Computed values

Task: estimate the hybrid DFT (HSE06) result for orthorhombic manganese thorium selenide (MnThSe₃) in Cmcm.
Answer: computed minimum vertical gap between the valence and conduction bands 1.71 eV and computed band gap in the presence of spin-orbit coupling 1.31 eV

Q: What does DFT (r2SCAN) give for monoclinic La₄N₂S₃ in C2/c?
A: The computed energy band gap is 2.0 eV.

Q: What does r2SCAN shifted to the HSE06 gap give for monoclinic potassium lithium cerium oxide (KLiCeO₃) in P2₁/m?
A: The direct absorption edge (α = 1 μm⁻¹) is 4.39 eV, the computed optical absorption onset relative to Eg is 0.14 eV, the direct absorption edge (α = 10 μm⁻¹) is 4.57 eV, the linear absorption coefficient (direct transitions, 589 nm) is 0.00 per μm and the ideal solar cell efficiency for a 0.5 μm thick absorber with direct absorption only is 0.0 %.

Q: What does r2SCAN+rVV10 give for 1T-CrS₂?
A: The μ_Cr is 2.43 μ_B and the μ_S is -0.23 μ_B.